When Rh(C2H4)2(acac) adsorbed on Rh(211) precovered with 1.7 acac per nm² (1.78 nm² cell, acac: acetylacetonate) is calculated with rev-vdW-DF2, the maximum C–O bond distance in the adsorbate is 1.37 Å.